Calculated properties

Calculations on LiBiO₂ (No. 72) with r2SCANh yield a calculated bandgap energy of 3.45 eV.
Calculations on Lu2I3Cl3 (R32) with hybrid DFT (HSE06) yield a calculated bandgap energy of 4.25 eV.
With DFT (r2SCAN), we obtain for Gd₂Ir₁₁B₄ (No. 12) a calculated bandgap energy of 0.00 eV.
Calculations on KNaO (No. 129) (start: HSE06) with GW (G₀W₀@HSE06) yield a calculated bandgap energy of 5.26 eV.
With hybrid DFT (HSE06), we obtain for Ba₂LuNbO₆ (No. 225) a calculated bandgap energy of 4.54 eV.
Calculations on KBiO₂ (No. 15) with DFT-PBE yield a calculated bandgap energy of 1.90 eV.
Calculations on K3SeS2 (P-62m) with hybrid DFT (HSE06) yield a calculated bandgap energy of 1.95 eV.
With DFT (r2SCAN), we obtain for Pb2Fe5O9 (P-3m1) a calculated bandgap energy of 0.00 eV.
Calculations on BaSb₂O₄ (No. 15) with hybrid DFT (HSE06) yield a calculated bandgap energy of 2.61 eV.
With hybrid DFT (HSE06), we obtain for BaBeSiO₄ (No. 173) a calculated bandgap energy of 6.51 eV.
With DFT-PBE, we obtain for CeFe₄B₄ (No. 86) a calculated bandgap energy of 0.00 eV.
With GW (G₀W₀@r2SCAN), we obtain for Na3CuC4 (R3m) (start: r²SCAN) a calculated bandgap energy of 4.44 eV.
Calculations on CsNO2 (P3121) with hybrid DFT (HSE06) yield a calculated bandgap energy of 4.29 eV.
Calculations on BeSiF₆ (No. 148) with hybrid DFT (HSE06) yield a calculated bandgap energy of 10.93 eV.
With hybrid DFT (HSE06), we obtain for CdSO₄ (No. 63) a calculated bandgap energy of 5.27 eV.
With hybrid DFT (HSE06), we obtain for CsErCdTe₃ (No. 63) (remark: 4f levels left out) a calculated bandgap energy of 2.27 eV.